Compound; Case; Method; Remark; Result
NH2 on GaN(0001) with 75% of the top-layer Ga atoms bonded to H; adsorbed as the whole molecule, 0.95 per square nanometre; ωB97M-V//r²SCAN+rVV10; "not checked against measurements; the slab has an unscreened polarization field; at best metastable, as a reacted form is lower in r2SCAN+rVV10"; adsorption energy (negative if bound) -1.66 eV
SiH3CH3 on Si-terminated tetragonal MoSi2(112) with 6.5 preadsorbed Br atoms per nm²; surface cell area 1.24 nm²; optB88-vdW//rev-vdW-DF2; "the same calculation in rev-vdW-DF2 missed its lab check on clean surfaces; the surface itself rearranges; the layer has a lower arrangement that the search missed"; "adsorption energy (negative if bound) -0.40 eV; change in adsorption energy from the clean surface (positive if weaker) -0.02 eV"